Compound & Symmetry & Theory & Absorption of a small sphere in water (400 to 700 nm) [μm²/μm³] & Absorption of a small sphere in water (700 to 1350 nm) [μm²/μm³] \\
\hline
orthorhombic LuNiSn4 & Cmmm, no. 65 & r²SCAN & 13 & 3.6 \\
monoclinic Y6PtSe5 & C2/m, no. 12 & r²SCAN & 23 & 9.6 \\
orthorhombic La4IrTe3 & Cmmm, no. 65 & r²SCAN+rVV10 & 8.8 & 10 \\
tetragonal Zr6MoAu & I4/mmm, no. 139 & r²SCAN & 13 & 4.2 \\
cubic TiMoFe4 & F-43m, no. 216 & r²SCAN & 11 & 3.4 \\
NbVCrRu & P4mm & r²SCAN & 7.8 & 3.5 \\
MoCrSi4 & P4/mmm & r²SCAN & 3.6 & 1.6 \\
tetragonal Ca2Zn4GaSi3 & P-4m2, no. 115 & r²SCAN & 9.1 & 7.3 \\
La9Ga4 & I4/m & r²SCAN & 15 & 4.1 \\
orthorhombic Y5In6 & Immm, no. 71 & r²SCAN & 14 & 5.5 \\
CaRhZnSi2 & I-4m2 & r²SCAN & 21 & 7.3 \\
PdCu5Si2 & Immm & r²SCAN & 19 & 4.8 \\